DFT results

With PBEsol, we obtain for Pt2Cu2Zn in R-3m a density of electronic states g(E) within roughly 0.2 eV on either side of the Fermi level of 0.456 states/eV per atom.